Computed values

SrBr2 (Pnma)
functional: DFT (r2SCAN)
bulk modulus B: 21 GPa

Th3SbAs3 (P2_13)
functional: r2SCAN+rVV10, quasi-harmonic to first order
average linear CTE at 300 K (r2SCAN): 8.9 ×10⁻⁶ K⁻¹
mean αL (r²SCAN, 300–1000 K): 9.1 ×10⁻⁶ K⁻¹
r2SCAN Grüneisen parameter γ at 300 K: 1.69
thermal pressure coefficient αK_T at 300 K calculated with r²SCAN: 2.58 MPa/K

Fe2O3 (I212121)
functional: hybrid DFT (HSE06)
magnetization M: 0.5 μB/atom
experimental value: Fe2O3 (γ (maghemite), cubic): saturation moment per atom 0.48 μB

LaRhSe (P2_13)
functional: hybrid DFT (HSE06)
theoretical min. direct gap: 0.71 eV
theoretical band gap with SOC: 0.56 eV

CdBr2 (Pnnm)
functional: r2SCAN+rVV10
crystal density: 5.27 g/cm3
energy above the convex hull of competing phases: 45 meV atom⁻¹
cohesive energy: 2.43 eV per atom
experimental value: CdBr2 (C19, R-3m): density 5.192 g/cm³; CdBr2 (R-3m): cohesive energy 2.25 eV per atom (heats of formation)

Zn2InN (Pmc2_1)
functional: DFT (r2SCAN)
crystal density: 7.01 g/cm3
energy above the convex hull of competing phases: 50 meV atom⁻¹
cohesive energy: 2.53 eV per atom
N(EF): 0.15 per eV per atom

BaV3NS4 (P2_1)
functional: hybrid DFT (HSE06)
formation enthalpy: -1.5 eV per atom

LaThFe4Ge3Si (Amm2)
functional: DFT (r2SCAN)
volume per atom: 18 Å3/atom

Y2MoN4 (Pnma)
functional: DFT (r2SCAN)
crystal density: 5.28 g/cm3
energy above the convex hull of competing phases: 8 meV atom⁻¹
cohesive energy: 6.07 eV per atom

Sr5GeAs2 (Pbam)
functional: DFT (r2SCAN)
volume per atom: 33 Å3/atom

Li5BO4 (Pbca)
functional: DFT (r2SCAN)
volume per atom: 8 Å3/atom

sillimanite (Al2SiO5)
functional: DFT (r2SCAN)
magnetization M: 0.0 μB/atom

Ti2RuSi (Fm-3m)
functional: DFT (r2SCAN)
maximum local magnetic moment: 0.68 μ_B
spontaneous magnetization: 0.00 T
magnitude of the spin polarisation of the Fermi-level density of states: 0.00 %
ferromagnetic stabilization energy relative to the lowest competing magnetic order: -17.5 meV per magnetic atom

TaOsIr (Cmcm)
functional: DFT (r2SCAN)
bulk modulus B: 329 GPa

Cs2K3Ti2F13 (Cm)
functional: DFT (r2SCAN)
magnetization M: 0.0 μB/atom

MgSn2Sb2 (P1)
functional: r2SCAN+rVV10
volume per atom: 35 Å3/atom

VCrMn4Ge2C2 (Amm2)
functional: DFT (r2SCAN)
volume per atom: 12 Å3/atom

Hf2Mn3Al (P6_3/mmc)
functional: DFT (r2SCAN)
crystal density: 9.34 g/cm3
energy above the convex hull of competing phases: 2 meV atom⁻¹
cohesive energy: 4.62 eV per atom
N(EF): 0.65 per eV per atom

TiTaC (P2_1/m)
functional: DFT (r2SCAN)
formation enthalpy: -0.7 eV per atom

SrCuC (P-1)
functional: DFT (r2SCAN)
formation enthalpy: -0.1 eV per atom

CaBi(PO4)Cl2 (P-1)
functional: r2SCAN+rVV10
crystal density: 4.26 g/cm3
energy above the convex hull of competing phases: 46 meV atom⁻¹
cohesive energy: 4.83 eV per atom

Mn3Fe9O16 (P2)
functional: hybrid DFT (HSE06)
volume per atom: 11 Å3/atom

FeScGeSe5 (Pmn2_1)
functional: r2SCAN+rVV10
theoretical bandgap: 0.5 eV

Ti10FeSb5 (I422)
functional: DFT (r2SCAN)
shear modulus G: 66 GPa
Young's modulus: 168 GPa

Sc2MoGa (Fm-3m)
functional: DFT (r2SCAN)
formation enthalpy: -0.2 eV per atom

Ti2TaCN2 (P-3m1)
functional: DFT (r2SCAN)
crystal density: 8.67 g/cm3
cohesive energy: 7.11 eV per atom
N(EF): 0.356 per eV per atom

Y2NiSnSe6 (C2/m)
functional: r2SCAN+rVV10
crystal density: 5.50 g/cm3
energy above the convex hull of competing phases: 129 meV atom⁻¹
cohesive energy: 4.50 eV per atom

HfTi3O5 (C2/m)
functional: r2SCAN+U
crystal density: 6.35 g/cm3
energy above the convex hull of competing phases: 112 meV atom⁻¹
N(EF): 0.15 per eV per atom

FePdAu2 (P4/mmm), double counting: fixed, bands: r2scan, kelvin: 600
functional: r2SCAN+DMFT at 600 K with a fixed double counting
minimum of the magnetic-ion character at the VBM and at the CBM (DMFT, 0 if gapless or if the gap is set by a wide band): 0.00 %
average long-lived magnetic moment of the Fe atoms from DMFT: 2.84 μ_B

CuIn2GeO6 (Pnma)
functional: r2SCAN+rVV10
formation enthalpy: -1.7 eV per atom

Y5C3P (Cmcm)
functional: DFT (r2SCAN)
remark: the magnetic order is undecided
maximum local magnetic moment: 0.11 μ_B
spontaneous magnetization: 0.03 T
magnitude of the spin polarisation of the Fermi-level density of states: 12 %

Mn2MoF7 (C2)
functional: DFT (r2SCAN)
volume per atom: 13 Å3/atom